Computed values

| crystal | space group | case | theory | remark | result |
|---|---|---|---|---|---|
| InAl$_5$Sb$_6$ | Pm, No. 6 | -1% (001) biaxial strain | DFT (PBEsol) | - | hole effective mass m$_h$* harmonically averaged over directions 0.164 m_0; strain energy 2.065 meV atom⁻¹; average of the two in-plane principal stresses (tension taken as positive) -1.123 GPa |
| NaCuBrI | P3m1, No. 156 | - | hybrid DFT (HSE06) | doubtful | hole effective mass m$_h$* harmonically averaged over directions 0.677 m_0 |
| Pt$_2$SiGe$_2$ | R3m, No. 160 | - | DFT (PBEsol) | - | ΔE$_f$ 0.10 eV atom⁻¹ |
| ZrSn$_3$S$_7$Te | P3m1, No. 156 | uniaxial [1$\bar{1}$00] strain of +1.6%, laterally clamped | rev-vdW-DF2 | - | electronic DOS in a window of about ±0.4 eV centered on the Fermi energy 0.207 states/eV per atom; strain energy 1.719 meV atom⁻¹; σ (uniaxial, tension positive) 1.528 GPa |